Calculated properties

PBEsol on r2SCAN+rVV10 geometries gives the monoclinic-phase (P21/c) Hf$_{0.5}$Zr$_{0.5}$O$_2$ (001) capacitor with shorted Ta-terminated TaN(111) top and bottom electrodes (8 cation planes thick, ordered alloy, clamped to the polar phase's lattice, twofold axis a along the polar phase's long axis, rock-salt TaN strained to fit the film, abrupt single-domain model) (remark: not checked against measurements; a band edge may be pinned at the Fermi level; an electrode reconstructed in the reference capacitor) a part of the energy relative to the polar capacitor that comes from the two interfaces and the field of 0.08 J/m².